Relaxed structures from a DFT study of an ordered monolayer of the thiol C11H24S (R-SH → RS* + H*, R = undecyl, H* on a surface anion) on bare anatase TiO2(101)

They can include metastable forms, forms that only their symmetry keeps from distorting, and reference structures, such as a clean host or a free molecule. Many lattices were held, and may come from another functional. Learned potentials proposed many of the starting structures, and made any amorphous part.

A slab (22 C, 48 H, 32 O, 2 S and 16 Ti atoms), relaxed in rev-vdW-DF2 with the first 12 atoms held:
120
Lattice="1.8875 5.1237 0 -7.5501 0 0 0 0 48" pbc="T T F"
O -3.777 1.525 1
O -0.002 1.525 1
O -5.664 3.627 1.66
O -1.889 3.627 1.66
Ti -3.776 3.12 1.879
Ti -0.001 3.12 1.879
Ti -3.777 0.345 2.408
Ti -0.002 0.345 2.408
O -3.777 5.083 2.402
O -0.002 5.083 2.402
O -3.776 2.171 3.378
O -0.001 2.171 3.378
O -5.666 5.033 4.477
O -1.89 5.036 4.469
Ti -3.78 1.661 5.34
Ti -0.003 1.65 5.338
O -5.667 2.068 5.393
O -1.889 2.067 5.392
O -3.778 3.565 5.976
O -0.003 3.566 5.98
Ti -1.889 3.949 6.032
Ti -5.668 3.944 6.055
O -3.783 0.618 6.887
O 0.001 0.615 6.893
O -5.663 3.52 8.033
O -1.893 3.528 8.01
Ti -3.78 0.199 8.863
Ti -0.001 0.18 8.864
O -5.666 0.577 8.94
O -1.89 0.584 8.916
O -3.779 2.074 9.52
O -0.001 2.074 9.519
Ti -5.669 2.47 9.62
Ti -1.886 2.48 9.553
O -5.675 4.245 10.439
O -1.885 4.24 10.424
O -1.888 1.995 11.512
O -5.662 1.994 11.578
Ti -5.667 3.814 12.471
Ti -1.897 3.834 12.461
O -3.781 4.238 12.469
O -0.006 4.209 12.478
Ti -1.889 1.053 13.025
Ti -5.671 1.032 13.162
O -3.761 0.542 13.265
O -0.022 0.545 13.293
O -1.906 2.662 13.915
O -5.676 2.713 13.961
H 0.285 3.193 15.45
S -5.616 0.072 15.686
H -6.653 0.864 16.089
H -4.371 2.109 16.055
H -3.375 0.629 16.185
C -4.327 1.095 16.485
S -0.347 3.149 16.653
H -1 0.025 17.242
H -5.642 3.696 17.374
C 0.908 4.102 17.592
C -4.489 1.088 18.001
H -5.511 1.424 18.261
H -3.546 3.009 18.342
H -4.405 0.047 18.368
H -2.442 1.64 18.47
C -3.467 1.971 18.721
C 0.627 4.056 19.091
H -0.411 4.383 19.29
H -0.377 0.862 19.502
H 0.698 3.012 19.453
H -4.909 4.636 19.639
C 1.603 4.944 19.868
C -3.667 1.953 20.237
H -4.709 2.246 20.472
H -3.558 0.913 20.606
H -2.822 3.902 20.648
H -1.661 2.575 20.768
C -2.705 2.859 21.003
C 1.385 4.915 21.381
H -1.547 0.078 21.61
H -6.05 3.875 21.748
H 0.327 1.747 21.792
H -6.051 0.43 21.908
C -7.096 0.705 22.149
C -2.918 2.812 22.517
H -3.968 3.08 22.747
H -2.789 1.769 22.87
H -2.113 4.772 22.955
H -0.928 3.466 23.069
C -1.978 3.728 23.301
C -7.299 0.662 23.664
H -0.799 0.923 23.9
H -5.274 4.745 24.02
H -6.506 2.63 24.096
H -5.31 1.333 24.201
C -6.361 1.587 24.441
C -2.197 3.665 24.813
H -3.251 3.916 25.042
H -2.053 2.623 25.16
H -3.307 0.511 25.257
H -0.218 4.345 25.375
C -1.273 4.592 25.602
C -6.568 1.521 25.955
H -0.074 1.759 26.189
H -6.412 0.479 26.296
H -5.824 3.499 26.421
H -4.596 2.232 26.496
C -5.651 2.454 26.746
C -1.497 4.528 27.114
H -2.556 4.758 27.333
H -1.335 3.49 27.46
H -2.642 1.399 27.584
H -1.414 0.121 27.716
C -2.477 0.354 27.894
C -5.846 2.357 28.261
H 0.644 2.557 28.505
H -5.652 1.317 28.585
H -5.141 4.36 28.765
H -3.883 3.106 28.852
H -2.658 0.294 28.979
C -4.948 3.312 29.047
H -5.114 3.224 30.131
